## W(110) (clean surface), WOCl4 adsorbed on a full inhibitor layer of butanethiol (bound by BuSH → C4H9S* + ½ H2; 6.1 per nm²), 1.48 nm² supercell, gas pressure 10 Pa
transition-state theory on optB88-vdW//r2SCAN+rVV10 results
remark: not checked against measurements; the adsorbed precursor is ionized, so this holds only at about one per cell; with estimated vibrations
log10 of the equilibrium fractional coverage of the molecular (non-dissociated) precursor state at 400 °C, ignoring its reactions: -2.9

## Cu(111) (clean surface), bis(ethylcyclopentadienyl)ruthenium adsorbed on a full inhibitor layer of (dimethylamino)dimethyl(octyl)silane (bound by SiMe2(nOct)(NMe2) → SiC12H28N* + ½ H2; 1.3 per nm²), 1.48 nm² supercell, gas pressure 10 Pa
transition-state theory on r2SCAN+rVV10 results
remark: not checked against measurements; with estimated vibrations
log10 of the equilibrium fractional coverage of the molecular (non-dissociated) precursor state at 250 °C, ignoring its reactions: -8.0

## pristine TiN(100), tricarbonyl(trimethylenemethane)ruthenium adsorbed on a full inhibitor layer of 1,3-diisopropylimidazol-2-ylidene (bound by IiPr → C9H15N2* + ½ H2; 1.7 per nm²), 1.78 nm² supercell, gas pressure 10 Pa
transition-state theory on optB88-vdW//r2SCAN+rVV10 results
remark: not checked against measurements; its electronic state is in doubt; with estimated vibrations
log10 of the equilibrium fractional coverage of the molecular (non-dissociated) precursor state at 250 °C, ignoring its reactions: -5.7

## amorphous HfO2 with 6.7 OH per nm², trimethylindium adsorbed on a full inhibitor layer of aniline (bound by aniline + OH* → C6H6N* + H2O; 4.2 per nm²), 1.19 nm² cell, gas at 10 Pa
transition-state theory on r2SCAN+rVV10 results
remark: not checked against measurements; one patch of a glass that a learned potential made; with estimated vibrations
log10 of the equilibrium fractional coverage of the molecular (non-dissociated) precursor state at 250 °C, ignoring its reactions: -6.7

## amorphous SiO2 with 4.1 OH per nm², tricarbonyl(trimethylenemethane)ruthenium adsorbed on a full inhibitor layer of (dimethylamino)dimethyl(octyl)silane (bound by SiMe2(nOct)(NMe2) + H* → SiC10H23* + C2H7N; 2.8 per nm²), 1.45 nm² cell, gas at 10 Pa
transition-state theory on ωB97M-V//r2SCAN+rVV10 results
remark: not checked against measurements; one patch of a glass that a learned potential made; the slab has a lower form; with estimated vibrations
log10 of the equilibrium fractional coverage of the molecular (non-dissociated) precursor state at 250 °C, ignoring its reactions: -6.2

## Ru(0001) (clean surface), HfCl4 adsorbed on a full inhibitor layer of butyl(dimethylamino)dimethylsilane (bound by SiMe2(nBu)(NMe2) → SiC8H20N* + ½ H2; 1.9 per nm²), less one molecule per cell,, 1.57 nm² supercell, gas pressure 10 Pa
transition-state theory on r2SCAN+rVV10 results
remark: not checked against measurements; with estimated vibrations
log10 of the equilibrium fractional coverage of the molecular (non-dissociated) precursor state at 250 °C, ignoring its reactions: 0.0

## a-Al2O3 (7.2 OH/nm²), HfCl4 adsorbed on a full inhibitor layer of bis(dimethylamino)dimethylsilane (bound by SiMe2(NMe2)2 + H* → SiC4H12N* + C2H7N; 1.8 per nm²), 1.11 nm² supercell, gas pressure 10 Pa
transition-state theory on rev-vdW-DF2//r2SCAN+rVV10 results
remark: not checked against measurements; one patch of a glass that a learned potential made; the slab has a lower form; with estimated vibrations
log10 of the equilibrium fractional coverage of the molecular (non-dissociated) precursor state at 250 °C, ignoring its reactions: -4.1

## bare Rh(111), MoCl5 adsorbed on a full inhibitor layer of butanethiol (bound by BuSH → C4H9S* + ½ H2; 7.0 per nm²), 0.99 nm² cell, gas at 10 Pa
transition-state theory on r2SCAN+rVV10 results
remark: not checked against measurements; r2SCAN+rVV10's magnetism here may be an artefact; the adsorbed precursor is ionized, so this holds only at about one per cell; with estimated vibrations
log10 of the equilibrium fractional coverage of the molecular (non-dissociated) precursor state at 400 °C, ignoring its reactions: -5.4

## β-Si3N4(0001) with 6.0 OH and 6.0 NH per nm², carrying the product of O-H* + Ru(EtCp)(NC4H4) → O-Ru(EtCp)* + pyrrole, H2 adsorbed, 1.50 nm² supercell, gas pressure 10 Pa
transition-state theory on r2SCAN+rVV10 results
remark: not checked against measurements; the slab has a lower form
log10 of the equilibrium fractional coverage of the molecular (non-dissociated) precursor state at 250 °C, ignoring its reactions: -5.0